First-principles data

LDA predicts that Mo$_{2}$S$_{7}$SeTa$_{2}$ (P3m1) (+1.5% biaxial strain in the (0001) plane) (remark: doubtful) has a density of states N(E) averaged over approximately E$_{F}$ ± 0.4 eV of 0.336 states/eV per atom.

revPBE predicts that Sb (Cmmm) has a density of states N(E) averaged over approximately E$_{F}$ ± 0.4 eV of 0.531 states/eV per atom.

PBEsol gives As$_{4}$Ba$_{2}$Fe$_{2}$OTi$_{2}$ (I4/mmm) (+4.5% shear strain between [001] and [110]) a density of states N(E) averaged over approximately E$_{F}$ ± 0.4 eV of 0.658 states/eV per atom, an energy difference ΔE with respect to the unstrained lattice of 5.492 meV atom⁻¹ and a shear stress τ of 2.046 GPa.

LAK predicts that Co$_{6}$Ge$_{5}$SiZr (P6mm) (+3% biaxial strain in the (0001) plane, other dimensions held) (remark: doubtful: the average over energy may be far from the value at the Fermi level itself, and can even change the other way) has a density of states N(E) averaged over approximately E$_{F}$ ± 0.4 eV of 0.536 states/eV per atom.

PBE+D3(BJ) gives Sn3GeTe8 (P2/m) a density of states N(E) averaged over approximately E$_{F}$ ± 0.4 eV of 0.558 states/eV per atom.

GFN1-xTB (tight binding) gives MoS$_{8}$TaW$_{2}$ (P3m1) a density of states N(E) averaged over approximately E$_{F}$ ± 0.4 eV of 0.237 states/eV per atom.

PBE gives Nb2C (Pnma) (+2.25% biaxial strain in the (001) plane) a density of states N(E) averaged over approximately E$_{F}$ ± 0.4 eV of 0.485 states/eV per atom.

PBE predicts that Hf$_{5}$N$_{7}$Nb$_{2}$ (C2/m) (on the lattice of Ti5Nb2N7) has a density of states N(E) averaged over approximately E$_{F}$ ± 0.4 eV of 0.263 states/eV per atom.

r²SCAN gives N$_{6}$Ta$_{3}$VW$_{2}$ (Pmm2) (-1.5% biaxial strain in the (001) plane) a density of states N(E) averaged over approximately E$_{F}$ ± 0.4 eV of 0.329 states/eV per atom and a mean biaxial stress (tension positive) of -13.04 GPa.

r²SCAN predicts that Pt$_{3}$Se$_{10}$Ti$_{2}$ (P$\bar{3}$m1) (remark: doubtful) has a density of states N(E) averaged over approximately E$_{F}$ ± 0.4 eV of 0.250 states/eV per atom.

LDA gives Hf$_{4}$MoSi$_{6}$Ta$_{5}$ (P3) (remark: doubtful: the average over energy may be far from the value at the Fermi level itself, and can even change the other way) a density of states N(E) averaged over approximately E$_{F}$ ± 0.4 eV of 0.667 states/eV per atom.

rVV10 predicts that Al$_{10}$NbW (P312) (remark: doubtful) has a density of states N(E) averaged over approximately E$_{F}$ ± 0.4 eV of 0.292 states/eV per atom.

TPSS gives hexagonal CuSe a density of states N(E) averaged over approximately E$_{F}$ ± 0.4 eV of 0.326 states/eV per atom.

PBE+D3(BJ) predicts that MoS$_{2}$Se$_{2}$Ta (P3m1) has a density of states N(E) averaged over approximately E$_{F}$ ± 0.4 eV of 0.342 states/eV per atom.

PBE predicts that InTe$_{4}$V (P2$_{1}$/m) (spins ferromagnetic) has a density of states N(E) averaged over approximately E$_{F}$ ± 0.4 eV of 0.592 states/eV per atom, a spin polarization ratio near the Fermi energy of 30.20 % and a maximum atom-resolved spin moment of 1.736 Bohr magnetons.

PBE+D3(BJ) gives B$_{5}$GaN$_{4}$P$_{2}$ (P3m1) a density of states N(E) averaged over approximately E$_{F}$ ± 0.4 eV of 0.156 states/eV per atom.

r²SCAN predicts that Ta3VSe10 (Pm) has a density of states N(E) averaged over approximately E$_{F}$ ± 0.4 eV of 0.454 states/eV per atom.

PBEsol gives spinel CuGa2O4 (Fd-3m) a density of states N(E) averaged over approximately E$_{F}$ ± 0.4 eV of 0.486 states/eV per atom, a spin polarization ratio near the Fermi energy of -70.14 %, a Hill shear modulus of 45.92 GPa, a Young's modulus E in the Hill approximation of 127.2 GPa, a C11 of 214.7 GPa and a C12 of 168.1 GPa.

r²SCAN gives Hf4Ti3N7 (R-3m) (+1.5% uniaxial strain along [0001]) a density of states N(E) averaged over approximately E$_{F}$ ± 0.4 eV of 0.350 states/eV per atom, an energy difference ΔE with respect to the unstrained lattice of 2.881 meV atom⁻¹ and a uniaxial normal stress (compression negative) of 5.588 GPa.

r2SCAN+D3(BJ) gives NbReS2Te2 (Pmn21) (+1.2% biaxial strain in the (001) plane) a density of states N(E) averaged over approximately E$_{F}$ ± 0.4 eV of 0.348 states/eV per atom, an energy difference ΔE with respect to the unstrained lattice of 3.718 meV atom⁻¹ and a mean biaxial stress (tension positive) of 2.163 GPa.

revPBE gives CNNbZr (P4mm) (+3% uniaxial strain along [001]) a density of states N(E) averaged over approximately E$_{F}$ ± 0.4 eV of 0.388 states/eV per atom.

PBE predicts that PdNi2 (I4/mmm) (spins alternating (110) planes) (remark: doubtful) has a density of states N(E) averaged over approximately E$_{F}$ ± 0.4 eV of 1.935 states/eV per atom.

PBE gives ordered W$_{0.5}$Mo$_{0.5}$Al$_{5}$ (P312) a density of states N(E) averaged over approximately E$_{F}$ ± 0.4 eV of 0.191 states/eV per atom.

rev-vdW-DF2 predicts that Ti2TaVSi8 (C222) has a density of states N(E) averaged over approximately E$_{F}$ ± 0.4 eV of 0.325 states/eV per atom.

r2SCAN+rVV10 gives Al3B5As8 (Pm) a density of states N(E) averaged over approximately E$_{F}$ ± 0.4 eV of 0.182 states/eV per atom.

PBEsol gives K$_{3}$O$_{12}$W$_{4}$ (Im$\bar{3}$m) a density of states N(E) averaged over approximately E$_{F}$ ± 0.4 eV of 0.174 states/eV per atom.

PBE predicts that ordered Sn$_{0.5}$Ge$_{0.5}$Pb$_{7}$ (P$\bar{4}$2m) has a density of states N(E) averaged over approximately E$_{F}$ ± 0.4 eV of 0.336 states/eV per atom.

r²SCAN predicts that SrIrCd4 (Pmma) has a density of states N(E) averaged over approximately E$_{F}$ ± 0.4 eV of 0.410 states/eV per atom.

LAK predicts that Mo$_{2}$N$_{3}$W (P$\bar{3}$m1) (+1.6% biaxial strain in the (0001) plane, other dimensions held) has a density of states N(E) averaged over approximately E$_{F}$ ± 0.4 eV of 0.459 states/eV per atom.

r2SCAN+rVV10 predicts that ordered TiS$_{0.5}$Se$_{1.5}$ (P$\bar{3}$m1) (P-3m1 order with 25% unlike pairs) has a density of states N(E) averaged over approximately E$_{F}$ ± 0.4 eV of 0.249 states/eV per atom.

PBE gives one-dimensional long-period superstructure Cu$_{3}$Pd (P4/mmm) a density of states N(E) averaged over approximately E$_{F}$ ± 0.4 eV of 0.280 states/eV per atom.

PBE+D3(BJ) gives Mo$_{3}$S$_{4}$Se$_{4}$V (P3m1) a density of states N(E) averaged over approximately E$_{F}$ ± 0.4 eV of 0.145 states/eV per atom, a spin polarization ratio near the Fermi energy of -19.02 % and a maximum atom-resolved spin moment of 0.768 Bohr magnetons.